Task: estimate the PBEsol on HSE06 bands+SOC result for cubic antiperovskite Ca3NSb (+1.6% axial strain in the [001] direction).
Answer: one-third of the trace of the electron mobility tensor at 300 K 189.9 cm²/(V s), μe along the stress axis at 300 K 307.4 cm²/(V s), μn (⊥ stress, avg., 300 K) 131.1 cm²/(V s), directionally averaged hole mobility at 300 K 262.4 cm²/(V s), hole mobility parallel to the applied stress at 300 K 200.9 cm²/(V s) and mean transverse hole mobility μh (⊥ loading axis, T = 300 K) 293.1 cm²/(V s)

Q: What does DFT-PBE give for Pd2AuAgSn (space group P3m1, trigonal)?
A: The density of states within about 0.2 eV of the Fermi energy is 0.402 states/eV per atom.